Calculated properties

| Crystal | System | Theory | Remark | Result |
|---|---|---|---|---|
| Zr at the Σ11 (332)[1-10] symmetric tilt grain boundary in fcc Cu | substituting on the most compressed Cu site, one solute atom per 1.20 nm² | r2SCAN | this method missed its lab check | impurity segregation energy with respect to the substitutional position in bulk Cu (negative = attractive) -0.07 eV |
| V at the coincidence interface of Cu(111) with N-terminated TiN(111) | one solute atom per 0.66 nm², matched at 4:3 surface cells, rotated by 30°, TiN strained by -2.4% and -2.4% | r2SCAN | not checked against measurements; an idealized interface, with no sites tried inside the TiN; the two sides sheared, so it depends on the coverage | min E_seg vs. substitutional solute in bulk Cu (E_seg < 0: segregation favored) -2.06 eV |
| Re at the Cu(111)/TaN(0001) coincidence interface with N-terminated WC-type TaN | solute on an Cu site, 2.9 Å from the interface, 0.66 nm²/solute, 4:3 matched surface cells, rotated 30°, TaN strained by -0.6%/-0.6% | r2SCAN | not checked against measurements; an idealized interface, with no sites tried inside the TaN | impurity segregation energy with respect to the substitutional position in bulk Cu (negative = attractive) 0.08 eV |
| hafnium at the commensurate interface between Cu(111) and the Ta-terminated (0001) surface of trigonal Ta2N | solute occupying the most open Cu site, one per 0.72 nm², surface cells matched 13:9, rotated by 13.9°, Ta2N strained -1.2% and -1.2% | r2SCAN | not checked against measurements; an idealized interface, with no sites tried inside the Ta2N | impurity segregation energy with respect to the substitutional position in bulk Cu (negative = attractive) -0.22 eV |
| Si-segregated Cu(111)/wz-AlN(0001) coincidence interface, Al-terminated | one impurity atom per 0.72 nm², near-coincidence match of 13:9 surface cells, in-plane rotation 13.9°, misfit accommodated by straining AlN -2.2% and -2.2% | RPBE | not checked against measurements; an idealized interface, with no sites tried inside the AlN | min E_seg vs. substitutional solute in bulk Cu (E_seg < 0: segregation favored) -0.24 eV |